First-principles data

LiPbSb (P4/nmm)
functional: r²SCAN+rVV10
energy above the convex hull: 0.0 meV/atom
energy of cohesion: 2.87 eV/atom
crystal density: 7.30 g/cc
ΔH_f (incl. SOC): -0.331 eV/atom

NbGa2Al (I-4m2)
functional: DFT (r2SCAN)
mean atoms-in-molecules (AIM) charge on Nb: 0.40 e
mean atoms-in-molecules (AIM) charge on Ga: -0.63 e
mean atoms-in-molecules (AIM) charge on Al: 0.87 e

Rh10GeAs4 (R-3m)
functional: DFT (r2SCAN)
Rh 4d PDOS at E_F (states/eV/Rh atom): 0.45
Ge 4s PDOS at E_F (states/eV/Ge atom): 0.080
Ge 4p PDOS at E_F (states/eV/Ge atom): 0.19
As 4s PDOS at E_F (states/eV/As atom): 0.037
As 4p PDOS at E_F (states/eV/As atom): 0.16

Sc2Au6In (C2/m)
functional: DFT (r2SCAN)
plasma frequency: 3.98 eV
rms Fermi velocity ⟨v_F²⟩^(1/2): 5.98 ×10⁵ m/s
ρλ: 20.2 ×10⁻¹⁶ Ω m²
ħω_p,min: 2.94 eV
max. plasma freq.: 4.83 eV
best-axis ρλ: 14.0 ×10⁻¹⁶ Ω m²

La2IrInC (P4/mmm)
functional: DFT (r2SCAN)
CIELAB lightness L*: 79
CIE a*: 3
b* (CIELAB color): 9
CIE 1976 a,b chroma: 10

W3BC (Cmcm)
functional: DFT (r2SCAN)
mean atoms-in-molecules (AIM) charge on W: 0.93 e
mean atoms-in-molecules (AIM) charge on B: -1.08 e
mean atoms-in-molecules (AIM) charge on C: -1.72 e

Sc8FeGa2 (C2/m)
functional: DFT (r2SCAN)
stiffness coefficient c44: 44.9 GPa
stiffness coefficient c55: 24.8 GPa
stiffness coefficient c66: 45.7 GPa
stiffness coefficient c15: -0.4 GPa
stiffness coefficient c25: 1.6 GPa
stiffness coefficient c35: 3.1 GPa

Ga3Al2P3S3 (Pmm2)
functional: DFT (r2SCAN)
m*_DOS (electrons): 0.53 m_0
conduction band effective density of states N_c at 300 K: 9.7e+18 cm^-3
energy offset of the second conduction band from the first: 0.17 eV
hole effective mass m_h*: 1.3 m_0
density of states effective mass of holes: 3.3 m_0
N_V (300 K): 1.5e+20 cm^-3

Hg2Mo5O16 (P2/c)
functional: DFT (r2SCAN)
per-atom electron population of the occupied Hg(5d) states: 9.9
occupied Hg 5d band center relative to the valence band maximum: -4.68 eV
per-atom electron population of the occupied Mo(4d) states: 3.4
occupied Mo 4d band center relative to the valence band maximum: -4.42 eV
per-atom electron population of the occupied O(2p) states: 4.7
occupied O 2p band center relative to the valence band maximum: -2.87 eV

ZnGa4Al4 (I4/mmm)
functional: DFT (r2SCAN)
DOS(E_F): 0.37 per eV per atom

Ta2FeB2 (P4/mbm)
functional: DFT (r2SCAN)
Ta 5d PDOS at E_F (states/eV/Ta atom): 0.43
Fe 3d PDOS at E_F (states/eV/Fe atom): 0.48
B 2p PDOS at E_F (states/eV/B atom): 0.11

VRuIr2 (P4/mmm)
functional: DFT (r2SCAN)
per-atom electron population of the occupied V(3d) states: 3.8
band center ε_3d − E_F of occupied V states: -2.42 eV
per-atom electron population of the occupied Ru(4d) states: 7.2
band center ε_4d − E_F of occupied Ru states: -2.98 eV
per-atom electron population of the occupied Ir(5d) states: 7.8
band center ε_5d − E_F of occupied Ir states: -3.64 eV

K3Li2AuF9 (C2/m)
functional: r²SCAN shifted to the HSE06 gap
long-wavelength refractive index: 1.63
high-frequency dielectric constant: 2.67
RI at 589 nm: 1.84
optical anisotropy Δn in the long-wavelength limit: 0.031
birefringence (λ = 589 nm): 0.334
energy at which direct absorption first reaches 1 per micrometre: 2.08 eV

Ca3Mg2Zn2 (C2/m)
functional: DFT (r2SCAN)
ratio of absorption cross-section to particle volume for a small sphere suspended in water at wavelengths of 400 to 700 nm: 32 μm²/μm³
ratio of absorption cross-section to particle volume for a small sphere suspended in water at wavelengths of 700 to 1350 nm: 3.5 μm²/μm³

Rb2CaCeO4 (P2/m)
functional: DFT (r2SCAN)
volume per atom: 17.7 Å^3/atom

Y5SnS5 (C2/m)
functional: r²SCAN+rVV10
ΔH_f: -2.06 eV/atom